{"formula": "β-Si3N4", "sg": "P63/m", "case": "Fe interstitial (Fe_i), lowest formation energy configuration for each q", "xc": "DD-r2SCAN", "remark": "the supercell may bias an open shell's anisotropy; not checked against measurements", "lowest eigenvalue of the elastic dipole tensor in charge state 0 (positive for lattice expansion) [eV]": 0.8, "middle principal value of the elastic dipole tensor Pij at q = 0 (positive = expands the crystal) [eV]": 0.8, "elastic dipole tensor, max. principal value (q = 0, > 0 for expansion) [eV]": 6.4}
{"formula": "a single Co adatom on one layer of pseudomorphic Zn on Cu(100)", "xc": "r2SCAN+rVV10", "remark": "not checked against measurements; the search for paths was incomplete; the adatom is metastable, as it's lower once it enters or rearranges the surface; the adatom is partly embedded, or the surface buckles under it; the added element's arrangement is assumed", "lowest-barrier direction's hop activation energy [eV]": 0.463}
{"formula": "clean hexagonal La2O3(0001)", "case": "surface O atom (bonded to 4 La; 1.0 Å below the adsorbate-free surface's top heavy atom) beside reacted acetylacetone (enol) (split into C5H7O2 (on La) and H (on O)), surface coverage 0.83 nm⁻²", "xc": "HSE06 ΔSCF on r2SCAN+rVV10 geometries", "remark": "its lab check passed, but had no case like this; other products may be lower; a little less sure, as it converged slowly", "BE(O 1s) relative to E_vac of the surface prior to adsorption (single-line experimental calibration) [eV]": 532.97}
{"formula": "ZrO2(001) (monoclinic, clean surface)", "case": "surface O atom (bonded to H and 2 Zr; 0.1 Å below the adsorbate-free surface's top heavy atom) beside reacted MeOH (split into CH3O (on Zr) and H (on O)), surface coverage 0.93 nm⁻²", "xc": "HSE06 ΔSCF on r2SCAN+rVV10 geometries", "remark": "its lab check passed, but had no case like this; the surface is metastable, as it has a lower form; other products may be lower", "BE(O 1s) relative to E_vac of the surface prior to adsorption (single-line experimental calibration) [eV]": 537.01, "O 1s core-level shift with respect to the substrate line [eV]": 1.33}